PbHgSeTe [No. 187] by DFT-LDA (remark: doubtful: it includes the strain energy of another functional's geometry) -> formation enthalpy -0.10 eV atom⁻¹
Ag₂CaPbCl₆ [No. 146] by vdW-DF3-opt2 -> formation enthalpy -1.39 eV atom⁻¹
Zr2Pd2Ag2InAl [P-4m2] by r2SCAN+SOC -> formation enthalpy -0.50 eV atom⁻¹
Pt₄Ag [No. 87] by MACE-MPA-0 (machine-learned potential) -> formation enthalpy 0.04 eV atom⁻¹
NaBaBiWO6 [F-43m] by BLYP (remark: doubtful: it includes the strain energy of another functional's geometry) -> formation enthalpy -2.10 eV atom⁻¹
TiMoS4 [R3m] by DFT-LDA (remark: doubtful: it includes the strain energy of another functional's geometry) -> formation enthalpy -1.19 eV atom⁻¹
Ti₄Mo₃Cu [No. 47] by MACE-MPA-0 (machine-learned potential) -> formation enthalpy -0.09 eV atom⁻¹
Sr₂GeTe₂F₂ [No. 115] by DFT (PBEsol) -> formation enthalpy -2.12 eV atom⁻¹